Calculated properties

compound, symmetry, case, experiment, method, remark, E_vac − E_VBM [eV]
orthorhombic lithium superoxide (001) surface, Pbca, 11.0 Å slab, -, vdW-DF-cx, -, 4.97
Ruddlesden-Popper strontium orthotitanate (100) surface, -, 9.7 Å slab, -, HSE06 hybrid DFT, -, 4.78
SnTeS4, Pmn21, "sheet, 1 layer", -, TPSS, -, 5.99
BaMgAsF, -, "film with its surfaces parallel to the (100) planes, thickness ≈ 11 Å, indices referred to the ordered cell, Sb substituted for the outermost As", -, GGA-PBEsol, -, 3.47
monoclinic Ba2MnB2O6 (100) surface, C2/m, 12.5 Å slab, -, r²SCAN+rVV10, not the ground state, 2.72
trigonal Pb5SnS4Se2 (10-10) surface, P-3m1, 10.9 Å slab, -, GGA-PBEsol, -, 4.66
cubic Cs2ThCl6 (111) surface, Fm-3m, 6.2 Å slab, -, GGA-PBEsol, -, 7.11
W2S3Te, -, "V substituting for W (next to 5 S and 1 Te) in a sheet, 1 in 12", -, r²SCAN+rVV10, doubtful, 5.85
CsAsF4, C2, "(100) surface, 11.4 Å film", -, HSE06 hybrid DFT, -, 7.67
Ag2CdP2S6, -, two-dimensional structure, -, r2SCAN meta-GGA, -, 6.34
tetragonal tin disulfide (110) surface, I-42d, 10.1 Å slab, SnS2 (P-3m1): ionisation energy 6.54 eV, MS0, -, 6.83
CaAgF4, I41/a, "(110) surface, 8.1 Å film", -, OFR2, -, 7.34
orthorhombic Zn3S2Se (110) surface, Cmc2_1, 3.8 Å slab, -, PBEsol+D3(BJ), -, 6.21
cubic RbKMnF6 (110) surface, F-43m, 5.9 Å slab, -, HSE06 hybrid DFT, -, 9.60
MoTlOCl4, C2, "sheet, 1 layer", -, HSE06 hybrid DFT, -, 7.26
Ga2TeS, -, two-dimensional structure, -, TM, doubtful, 4.92
rhombohedral Mg2Zn3Se2Te3 (11-20) surface, R3m, 6.4 Å slab, -, EV93, -, 5.14
cubic BYNO (110) surface, Fm-3m, 5.9 Å slab, -, r2SCAN meta-GGA, -, 5.20
monoclinic CaV3O8 (110) surface, C2/m, 14.0 Å slab, -, HSE06 hybrid DFT, -, 6.63
CaS2O6, -, "Sc substituting for Ca in a sheet, substituted fraction x = 1/4", -, r²SCAN+D3(BJ), -, 2.94
rhombohedral RbNaHg2Br6 (11-20) surface, R-3, 10.7 Å slab, -, HSE06 hybrid DFT, "doubtful: the cells may differ in a second way, such as a distortion that only some of them made, so their differences needn't come from the stated change", 7.53
alpha-copper(I) tetrabromoaluminate (101) surface, P-42c, 5.0 Å slab, -, r2SCAN meta-GGA, -, 6.10
orthorhombic In4GaAs2Sb3 (100) surface, Imm2, 8.9 Å slab, -, HSE06 hybrid DFT, -, 4.97
orthorhombic Cd2ZnS3 (100) surface, Pmn2_1, 8.0 Å slab, -, r²SCAN+D4, -, 6.31